We ran DFT-r2SCAN on SrHf2F11 (Ibam) and found that its modulus of the hafnium nuclear quadrupole coupling e²Qq/h is 1715 MHz and its highest NQR transition frequency for Hf is 343 MHz.

When CaAu2Zn2Ga2 (R-3m) is calculated with DFT-r2SCAN, the ε′(633 nm) is -8.8 and the imaginary dielectric function ε2(633 nm) is 10.

When Bi3HfNbO9 (P21) is calculated with DFT-r2SCAN, the n-type DOS effective mass is 0.82 m0, the effective density of states for electrons at T = 300 K is 1.9e+19 cm^-3, the energy distance from the lowest conduction band to the next is 0.01 eV, the effective hole mass is 3.6 m0, the hole DOS effective mass is 5.9 m0 and the hole effective density of states (Nv) at 300 K is 3.6e+20 cm^-3.

We ran r²SCAN+rVV10 on In2GaBi (P21/m) and found that its interband contribution to ε2 at 3 eV is 10 and its interband contribution to ε2 at 5 eV is 2.3.

When SrPtAl (Pbcm) is calculated with DFT-r2SCAN, the wavelength of the dip in reflectivity is 690 nm and the minimum reflectance of the dip is 46 %.

We ran DFT-r2SCAN on Mg6Rh5Zn (Immm) and found that its reflectance (λ = 450 nm) is 56 %, its reflectance (λ = 550 nm) is 64 %, its reflectance (λ = 633 nm) is 65 % and its reflectance (λ = 650 nm) is 65 %.

We ran r²SCAN+rVV10 on AgAlTeSe (Cc) and found that its bulk-to-shear modulus ratio is 3.25, its P-wave velocity VP is 3.86 km s⁻¹, its sound velocity vT (shear mode) is 1.80 km s⁻¹, its mean sound velocity vm is 2.03 km s⁻¹, its Debye temperature θD is 201 K and its glass limit of κ_lat is 0.46 W/m-K.

When AgGa2AsSe2 (I-4m2) is calculated with r²SCAN+rVV10, the n-type DOS effective mass is 0.073 m0, the effective density of states for electrons at T = 300 K is 4.9e+17 cm^-3, the energy distance from the lowest conduction band to the next is 1.65 eV, the effective hole mass is 0.64 m0, the hole DOS effective mass is 1.5 m0 and the hole effective density of states (Nv) at 300 K is 4.5e+19 cm^-3.